Calculated properties

CaPtFeSi2 (space group I-4m2) | PET-OMat-S (machine-learned potential) | arithmetic mean of the Voigt and Reuss shear moduli 73.56 GPa | Young's modulus (Voigt–Reuss–Hill average) 184.4 GPa | c11 222.1 GPa | c12 80.16 GPa | c13 81.13 GPa | c33 194.1 GPa
hexagonal MgTi5 (space group P-6m2) | PBEsol+DMFT | largest persistent d-electron local moment in the paramagnet 0.188 Bohr magnetons | maximum short-time (τ = 0) d-shell moment 1.722 Bohr magnetons | quasi-particle mass in units of the bare band mass 1.208
GeTiO4 (space group Cc) | r²SCAN+D3(BJ) (remark: without LO-TO splitting) | highest-frequency Γ mode without LO–TO splitting 1023 cm-1
PbCdBr2I2 (space group C2/m), +3.38% shear strain between [010] and [001] | GW (G0W0@HSE06) | calculated band gap Eg 4.22 eV